Task: estimate the r2SCAN on r2SCAN+rVV10 geometries result for the adsorbed product of the step O-H* + W(NtBu)2(NMe2)2 → O-W(NtBu)2(NMe2)* + HNMe2 on hydroxylated α-Al2O3(0001) (15.3 bridging OH/nm²) (coverage = 0.73/nm2) (remark: the product may have lower forms).
Answer: adsorbate-induced vacuum level shift relative to the adsorbate-free surface 0.49 eV

Task: estimate the r2SCAN on r2SCAN+rVV10 geometries result for the adsorbed product of the step O-GaEt2* → O-Ga(CH2CH2)* + C2H6 (earlier: GaEt3 binds at O-H and loses Et as C2H6) on α-cristobalite SiO2(101) surface with 4.9 single silanol groups per nm² (coverage = 0.61/nm2) (remark: the product may have lower forms).
Answer: adsorbate-induced vacuum level shift relative to the adsorbate-free surface 0.02 eV